Simulation summary

VOCl₂Br (space group C2/m), on the lattice of TaOCl2Br by r2SCAN+D3(BJ) -> average nearest-neighbor distance ⟨dNN⟩ 2.143 Å, average distance from the V site to its 2 nearest neighbors 1.902 Å
LaNiSi₂ (space group R3̄m), on the lattice of SrNiSi2 by DFT-r2SCAN -> basal-plane resistivity scaling figure of merit (ρ0λ) 14.38 10⁻¹⁶ Ω m², ρλ along the c-axis 18.98 10⁻¹⁶ Ω m²